Computed values

At the r2SCAN with HSE06 band edges level, interstitial As in chernovite (YAsO4) shows an unpaired-spin count for q = -3 of 0.00.
According to DFT (r2SCAN), the (100) surface of Y12Ni6Pb [Im-3] (ending in Ni over 4 Y and Y4Ni4Pb) has a surface formation energy of 1.23 J m-2.
At the DFT (r2SCAN) level, a random alloy of Cu2Cd0.75Mn0.25SiSe4 [Pmn21] shows a mean separation between nearest-neighbor cadmium and selenium atoms of 2.66 Å and a mean separation between nearest-neighbor manganese and selenium atoms of 2.56 Å.
At the DFT (r2SCAN) level, the (001) surface of NbPS [Immm] (ending in S over Nb) shows a surface formation energy of 1.26 J m-2.